Within r2SCAN with HSE06 band edges, La on Ca's site in CaBi2O4 (space group C2/m) (in the growth that favours it most) is found to have a defect formation energy of the +1 charge state for E_F at the valence band edge of -1.35 eV, a defect formation energy of the 0 charge state for E_F at the valence band edge of 1.54 eV and a defect formation energy of the -1 charge state for E_F at the valence band edge of 5.02 eV.